RbSr2TaO5 [Immm]
functional: DFT-PBEsol
Hill shear modulus: 53.89 GPa
Young's modulus (Voigt–Reuss–Hill average): 138.0 GPa
VRH Poisson's ratio: 0.280
polycrystalline P-wave velocity: 5.388 km/s
transverse sound velocity vt of the polycrystalline aggregate: 2.977 km/s

CsSe2Y [R-3m]
functional: PET-OMAD-S (machine-learned potential)
Hill shear modulus: 23.51 GPa
Young's modulus (Voigt–Reuss–Hill average): 58.34 GPa
C11: 65.47 GPa
C12: 18.67 GPa
C13: 24.08 GPa
C33: 74.29 GPa